Calculated properties

Fe4Pt5 intermetallic (space group No. 139) by hybrid DFT (HSE06) → computed band gap 0.00 eV
AuCu2In3Ni3Pd3 (space group No. 2) by DFT (PBEsol) → computed band gap 0.00 eV
Ta4NbW intermetallic (space group No. 12), +1.6% isotropic strain within the (010) plane by DFT (LDA) → computed band gap 0.00 eV
cadmium scandium indium oxide (Cd2Sc3InO8) (space group No. 166), (0001) biaxial strain, ε_∥ = -3.6%, ε_⊥ = 0 by MN15-L → computed band gap 3.24 eV
CaLa2TiO6 (space group R-3) by evGW0@r2SCAN → computed band gap 5.85 eV
calcium lead selenide (CaPbSe2) (space group No. 123) by HSEsol → computed band gap 1.01 eV
YLuAl2 intermetallic (space group No. 123) by r2SCAN-L → computed band gap 0.00 eV
ZrNbN2 (space group P-6), on the lattice of ZrWN2 by hybrid DFT (HSE06) → computed band gap 0.00 eV
AsF5ORb2 (space group No. 107), +0.5% isotropic strain within the (110) plane by hybrid DFT (HSE06) → computed band gap 5.47 eV
CN4Nb4Ta (space group No. 187) by rev-vdW-DF2 → computed band gap 0.00 eV
scandium molybdenum nitride (ScMoN3) (space group No. 40) by DD-RSH-CAM → computed band gap 1.89 eV
Li3BrI2 (space group I4/mmm) by evGW0@PBEsol → computed band gap 6.06 eV
Br2CaCdO2Pb (space group No. 8) by mTASK → computed band gap 4.52 eV
gallium niobium oxide (GaNbO4) (space group No. 119) by DFT (LDA) → computed band gap 1.83 eV
tantalum molybdenum nitride (TaMo2N3) (space group No. 38) by hybrid DFT (HSE06) → computed band gap 0.00 eV
MgPSbSi (space group No. 24) by GW (G₀W₀@r2SCAN) → computed band gap 1.48 eV
S2Te (space group No. 166), -1% isotropic strain within the (0001) plane by HSE06+D3 → computed band gap 0.95 eV
BaSi2 (space group C2/m) by MS0 → computed band gap 0.00 eV [observed: BaSi2 (phase not stated): band gap 1.3 eV (indirect, approximate)]
sodium rhodium selenide (NaRhSe2) (space group No. 164) by HSEsol → computed band gap 1.54 eV
Y3PdIn2 intermetallic (space group No. 164) by DFT (r2SCAN) → computed band gap 0.00 eV
TiSnO (space group P3m1), on the lattice of HfSnO by hybrid DFT (HSE06) → computed band gap 0.00 eV
SnGe12Si3 (space group P3m1), +3% biaxial strain in the (0001) plane by HISS → computed band gap 0.26 eV
cesium gold cadmium telluride (CsAuCdTe2) (space group No. 67) by hybrid DFT (HSE06) → computed band gap 2.56 eV
gallium aluminum arsenide (GaAlAs2) (space group No. 166) by hybrid DFT (HSE06) → computed band gap 0.00 eV
Rb3K3OS2 (space group Fmm2) by DD-RSH-CAM → computed band gap 3.55 eV
CdPb3S2Se2 (space group No. 160), -4.5% uniaxial deformation along [11-20] by DFT (LDA) → computed band gap 0.49 eV
AsKNa2O4 (space group No. 121) by DD-RSH-CAM → computed band gap 8.23 eV
Cu5Pb intermetallic (space group No. 155) by hybrid DFT (HSE06) → computed band gap 0.00 eV
BaLaAu2Sn2 (space group P-3m1), +1% uniaxial strain along [0001] by hybrid DFT (HSE06) → computed band gap 0.00 eV
AgGaP2Se6 (space group No. 5) by HSE06+D3(BJ) → computed band gap 1.32 eV [observed: AgGaP2Se6 (α, orthorhombic, Pbca): band gap 2.6 eV]
gold chloride (AuCl) (space group No. 141) by SCAN → computed band gap 1.92 eV
SSeSr2 (space group No. 123) by DFT (PBEsol) → computed band gap 2.13 eV